Simulation summary

| Compound | Symmetry | Method | Remark | Formation energy from the elements [eV per atom] |
|---|---|---|---|---|
| CsNaS | P4/nmm | DFT (PBEsol) | - | -1.10 |
| PdBaO3 | C2/m | DFT-LDA | doubtful: it includes the strain energy of another functional's geometry | -1.75 |
| HgZnSe2 | P-4m2 | DFT-LDA | - | -0.43 |
| RuLiF6 | R-3 | DFT-LDA | doubtful: it relaxed to a cell whose proportions differ from the given one's by over 8% | -2.31 |
| lithium orthothiophosphate | P-43m | HSE06 hybrid DFT | - | -1.05 |
| Y2C electride | R-3m | DFT (PBEsol) | - | -0.33 |
| Sr2Ca4TeSe5 | C2 | r2SCAN meta-GGA | - | -2.25 |
| Pd6Ti2ZrMg3 | Immm | PET-MAD-S 1.6 (machine-learned potential) | - | -0.63 |
| Sn2Cs2Br2Cl3I | Amm2 | DFT (PBEsol) | - | -1.39 |
| VCaO2H | P4/mmm | r2SCAN+rVV10 | not the ground state; doubtful | -2.22 |
| ZnPtV4 | P4/mmm | r2SCAN meta-GGA | - | -0.19 |
| Y2Cl3I3 | P-6 | HSE06 hybrid DFT | doubtful: it includes the strain energy of another functional's geometry | -2.01 |
| Cs4IF3 | Pm-3m | r2SCAN meta-GGA | - | -2.36 |
| SnInAg | Amm2 | DFT (PBEsol) | - | -0.01 |
| K6O2S | P-31m | MACE-MPA-0 (machine-learned potential) | - | -1.05 |
| InAl2P2As | I-4m2 | MS2 | doubtful: it includes the strain energy of another functional's geometry | -0.51 |